First-principles data

Crystal	Symmetry	System	Functional	Exothermicity of the H2O uptake reaction [eV per molecule]	H2O mass uptake (step 1) [%]
rubidium fluorosilicate	Fm-3m	species: H2O	r2SCAN meta-GGA	0.64	0.0